- Co1 Fe2 Ni2 Pt3 [No. 160]: EAM (force field) VRH shear modulus G 52.73 GPa, aggregate Young's modulus Y (VRH) 143.8 GPa, C11 271.7 GPa, C12 145.1 GPa, C13 117.7 GPa, C33 275.4 GPa
- C$_{18}$H$_{16}$N$_2$O$_4$ [No. 2], under 4.5 GPa pressure: rVV10 (remark: doubtful) reciprocal of the direction-averaged inverse hole effective mass 3.837 mₑ
- YGe2 [I41/amd]: DFT-LDA mean density of states in a window of roughly ±0.2 eV centred on E$_F$ 0.323 states/eV per atom
- ordered GeSe$_{0.5}$Te$_{0.5}$, atomically thin sheet, ε$_{xx}$ = +3%, other strain components zero, x ∥ shortest lattice vector: GGA-PBEsol electron band mass 0.10 mₑ